With r²SCAN, we obtain for CaNiZnSi2 (I-4m2) a min. optical phonon freq. at Γ (imag. as negative) of 112.7 cm-1.